Task: estimate the WC result for LiPbTiH6 (space group No. 216).
Answer: D(E) averaged from about 0.2 eV below to about 0.2 eV above E_F 0.412 states/eV per atom, degree of spin polarisation around E_F 52.75 % and maximum spin magnetic moment on a single atom 0.215 μ_B

Q: What does revPBE give for TiCrCN (space group No. 123) (remark: not the ground state)?
A: The D(E) averaged from about 0.2 eV below to about 0.2 eV above E_F is 0.552 states/eV per atom, the mean Fermi speed is 3.030 10⁵ m/s, the degree of spin polarisation around E_F is 54.05 % and the maximum spin magnetic moment on a single atom is 2.140 μ_B.